Calculated properties

We ran DFT (r2SCAN) on an O atom (bonded to 1 In, 1 Ga and 2 Zn; 3.57 Å from the defect) at an O vacancy (charge +2; the missing O was bonded to 1 In, 1 Ga and 2 Zn; nearest metals Zn at 1.6 Å, In at 2.3 Å, Zn at 2.3 Å, Ga at 2.7 Å and In at 3.4 Å) in amorphous InGaZnO4 generated with a cooling rate of 270 K/ps (remark: not checked against measurements; a learned potential made the glass; without the cell's charged background, about 0.2 eV higher per unit of positive charge; with the core hole its sign may differ) and found that its O 1s binding energy shift without final-state effects, relative to the O average in the defect-free film is 0.38 eV and its ΔE_B(O 1s, initial state) with respect to the same site in the defect-free cell is 0.02 eV.
We ran r2SCAN+rVV10 on an inhibitor layer of 1,3-dimethylimidazol-2-ylidene (bound by IMe + H* → C5H9N2*) on non-crystalline SiO2 with 4.1 surface OH groups per square nanometer (1.45 nm² of surface per supercell) (remark: this method missed its lab check on layers' densities and losses; one more molecule would fit; one patch of a glass that a learned potential made; the slab has a lower form) and found that its differential adsorption reaction energy per molecule, 0 → 0.7 molecules/nm² (negative = exothermic) is -2.24 eV and its differential adsorption reaction energy per molecule, 0.7 → 1.4 molecules/nm² (negative = exothermic) is -1.57 eV.